DFT results

An O atom (bonded to 2 Ga and 2 Zn; 2.61 Å from the defect) at an O vacancy (charge 0; the missing O was bonded to 1 In, 2 Ga and 1 Zn; nearest metals In at 1.2 Å, Ga at 1.7 Å, Ga at 2.3 Å, Zn at 2.6 Å and In at 3.6 Å) in non-crystalline InGaZnO₄ formed by cooling at 270 kelvin per picosecond was studied in HSE06 on r2SCAN geometries (remark: such values missed their lab check; a learned potential made the glass), where its ¹⁷O quadrupolar coupling constant C_Q equals 3.45 MHz.